Simulation summary

Crystal & Symmetry & Case & Theory & Electron affinity [eV] \\
\hline
CaLa$_2$HfO$_6$ & P2$_1$/c & (010)-oriented surface, 9.0-Å-thick slab & HISS+SOC & 1.68 \\
Ca$_3$W$_2$N$_6$ & - & (101) slab, slab thickness of about 8 Å, indexed in the ordered cell, N atoms nearest the surface replaced with P & HSE06 & 4.14 \\